HSE predicts that the yttrium silver selenide YAgSe2 (C2/m, No. 12) (biaxial ε_∥ = +1.5%, (100) plane) has a calculated energy band gap of 2.71 eV.
HISS predicts that Mn2Hf2CSi2 (I4/mmm, No. 139) (in the ferromagnetic phase) has a calculated energy band gap of 0.00 eV.
MS1 gives RbScTe2 (R-3m) a calculated energy band gap of 1.36 eV.
GGA-PBEsol gives MnRh2SO8 (P2/m, No. 10) a calculated energy band gap of 0.00 eV.